Simulation summary

According to LDA, tetragonal Sr2MgWO6 (remark: doubtful) has a direction-averaged hole mass m_h (harmonic mean) of 1.918 m₀.
At the PET-MAD-S 1.6 (machine-learned potential) level, In2GaAl2Sb5 in Cm (-4.5% isotropic strain within the (001) plane) shows an E_strain of 32.05 meV/atom and a direction-averaged in-plane stress σ_ip (positive for tension) of -3.786 GPa.
At the PBE level, MnAlO3 in P-1 (+2.4% biaxial (001) strain at constant perpendicular cell length) shows a net magnetic moment μ of 0.00 μB/atom.
According to HSE06@PBE, MgHfN2 in I-42d has a theoretical band gap E_g of 3.68 eV.